First-principles data

Crystal  Symmetry  System  Theory  Lattice thermal conductivity κ_L in the c direction at 300 K from the phonon BTE with the r2SCAN functional [W m⁻¹ K⁻¹]
O4SnZr  P2/c, no. 13  temperature: 300  DFT (r2SCAN)  13.74